First-principles data

DFT (r2SCAN) run on rhombohedral Ga4Pd2NiY in R-3m, no. 166 finished: ħω_p (intraband, unscreened) = 5.24 eV, smallest eigenvalue of the unscreened plasma frequency tensor = 3.35 eV, energy of the lowest plasmon mode = 14.53 eV, plasmonic quality factor −ε1/ε2 at 633 nm = 0.17, absorptance averaged over the solar spectrum in the opaque limit = 39 %, fraction of daylight transmitted by a 10-nm-thick film = 32 %
DFT (r2SCAN) run on MgCu2Ga in Fm-3m finished: ħω_p (intraband, unscreened) = 7.94 eV, energy of the lowest plasmon mode = 14.66 eV, absorptance averaged over the solar spectrum in the opaque limit = 30 %, fraction of daylight transmitted by a 10-nm-thick film = 16 %, mean imaginary dielectric constant ε₂ due to interband transitions at wavelengths of 800 to 2500 nm = 9.2